r2SCAN on r2SCAN+rVV10 geometries run on a-SiO₂ (4.1 OH/nm²), intact adsorbed InMe3, at a coverage of 0.69/nm² (remark: one small patch, and a learned potential made the glass; the surface is metastable, as it has a lower form) finished: E_vac(with adsorbate) − E_vac(without adsorbate) = -0.17 eV